Sn3Ga2Mn2Si2 (I4/mmm) by r2SCAN meta-GGA -> crystal density 6.78 g/cm3, formation energy with respect to competing phases 135 meV per atom, atomization energy per atom 3.49 eV atom⁻¹, density of states at the Fermi level 0.45 per eV per atom
Sc2SbNSe3 (P-3m1) by r²SCAN+rVV10 -> crystal density 5.09 g/cm3, formation energy with respect to competing phases 270 meV per atom, atomization energy per atom 4.63 eV atom⁻¹
AgPd4Ni4 (I4/mmm) by r2SCAN meta-GGA -> crystal density 10.66 g/cm3, formation energy with respect to competing phases 32 meV per atom, atomization energy per atom 4.20 eV atom⁻¹, density of states at the Fermi level 0.58 per eV per atom
Cr3Ti2HfGe3 (Amm2) by r2SCAN meta-GGA -> crystal density 7.69 g/cm3, formation energy with respect to competing phases 36 meV per atom, atomization energy per atom 4.65 eV atom⁻¹, density of states at the Fermi level 0.42 per eV per atom
LaCe2YO6 (P3m1) by r2SCAN meta-GGA -> crystal density 6.53 g/cm3, formation energy with respect to competing phases 46 meV per atom, atomization energy per atom 6.97 eV atom⁻¹
Bi2CaSiO6 (C2/c) by r2SCAN meta-GGA -> crystal density 6.43 g/cm3, formation energy with respect to competing phases 34 meV per atom, atomization energy per atom 5.09 eV atom⁻¹
AlSrSbO4 (P-1) by r2SCAN meta-GGA -> crystal density 4.79 g/cm3, formation energy with respect to competing phases 42 meV per atom, atomization energy per atom 5.39 eV atom⁻¹
CaSi2O5 (Pbam) by r2SCAN meta-GGA -> crystal density 3.84 g/cm3, formation energy with respect to competing phases 141 meV per atom, atomization energy per atom 6.24 eV atom⁻¹